Calculated properties

Y3Sc2Ga2N7 (R-3m) by PBEsol -> electron effective mass 0.31 m_e
ZnInGaHfN$_4$ (Pm) by optB88-vdW -> electron effective mass 0.15 m_e
Cu$_2$MgSiSeSTe$_2$ (Cm) by TASK -> electron effective mass 0.29 m_e
Cd$_3$Be$_3$S$_2$Se$_4$ (P3m1) by r2SCAN+D3(BJ)-ATM -> electron effective mass 0.22 m_e
ordered Rb$_{0.5}$K$_{0.5}$Sr$_{0.75}$Ca$_{0.25}$Bi (Fmm2) by PBEsol -> electron effective mass 0.15 m_e
Rb$_2$BeCdAs$_2$ (P$\bar{4}$m2) by PBEsol+SOC (remark: doubtful: the gap is so narrow that the bands may be inverted) -> electron effective mass 0.07 m_e
ZnSiN$_2$ (R3m) by LDA -> electron effective mass 0.25 m_e
Ca2OS (R-3m) by MS1 -> electron effective mass 0.51 m_e